GeSb₂Se₂Te₂, nanosheet, uniaxial strain of -1.5% parallel to the shortest primitive vector; rVV10; mean nearest-neighbour (NN) spacing 2.895 Å; height difference Δz between the highest and lowest atoms 11.08 Å; shortest Se–neighbor distance in the first coordination shell 2.682 Å; maximum first-shell Se–neighbour separation r_max 2.876 Å; transverse in-plane strain ε_trans 0.459 %
Ge₃Si₃N₈ [C2, No. 5], ε_biax = +2.25% in the (010) plane, all other strains zero; DFT-PBE; mean nearest-neighbour (NN) spacing 1.802 Å; shortest N–neighbor distance in the first coordination shell 1.767 Å; maximum first-shell N–neighbour separation r_max 1.921 Å
LiInO2 [I41/amd], +3% biaxial strain in the (001) plane, other dimensions held; DFT-PBEsol; mean nearest-neighbour (NN) spacing 2.180 Å; shortest Li–neighbor distance in the first coordination shell 2.240 Å; maximum first-shell Li–neighbour separation r_max 2.474 Å
zinc chloride ZnCl₂, nanosheet, biaxially strained in plane by -2%; DFT-PBE; mean nearest-neighbour (NN) spacing 2.470 Å; height difference Δz between the highest and lowest atoms 2.800 Å; shortest Zn–neighbor distance in the first coordination shell 2.470 Å; maximum first-shell Zn–neighbour separation r_max 2.470 Å
CsCl-type LiAg; DFT-PBEsol; mean nearest-neighbour (NN) spacing 2.693 Å; unit-cell edge length a 3.109 Å; mean Li-site bond distance (CN = 8) 2.693 Å [expt.: a = 3.17 Å (β, CsCl type, 298 K)]
niobium chromium manganese phosphide Nb₂CrMnP₂ [Pmn2₁, No. 31], [100], [010] shear strain component = +3%; DFT-PBEsol; mean nearest-neighbour (NN) spacing 2.366 Å; shortest Mn–neighbor distance in the first coordination shell 2.280 Å; maximum first-shell Mn–neighbour separation r_max 2.927 Å
As, sheet; DFT (LDA); mean nearest-neighbour (NN) spacing 2.444 Å; height difference Δz between the highest and lowest atoms 2.394 Å; unit-cell edge length a 3.690 Å; lattice constant b 4.316 Å; mean As-site bond distance (CN = 3) 2.472 Å
tungsten molybdenum telluride W₂MoTe₆, nanosheet; DFT-PBEsol; mean nearest-neighbour (NN) spacing 2.709 Å; height difference Δz between the highest and lowest atoms 3.624 Å; unit-cell edge length a 3.495 Å; lattice constant b 18.16 Å; mean Te-site bond distance (CN = 3) 2.711 Å
sodium barium bismuth oxide NaBa₃BiO₆ [R3̄c, No. 167], ε = +2% along [11̄00], all other strain components zero; DFT (LDA); mean nearest-neighbour (NN) spacing 2.291 Å; shortest Na–neighbor distance in the first coordination shell 2.457 Å; maximum first-shell Na–neighbour separation r_max 2.479 Å
WC-type NbN, ε_biax = +3% in the (0001) plane, all other strains zero; DFT-PBEsol; mean nearest-neighbour (NN) spacing 2.255 Å; shortest Nb–neighbor distance in the first coordination shell 2.255 Å; maximum first-shell Nb–neighbour separation r_max 2.255 Å
Ag₂Bi intermetallic [R3̄m, No. 166], at the lattice parameters of Ag₂In; DFT-PBEsol; mean nearest-neighbour (NN) spacing 2.820 Å; mean Bi-site bond distance (CN = 12) 3.030 Å
Al₄TeSe₂S [P3m1, No. 156], at the lattice parameters of Ga₄TeSe₂S; PBE+D3(BJ); mean nearest-neighbour (NN) spacing 2.481 Å; mean Al-site bond distance (CN = 4) 2.505 Å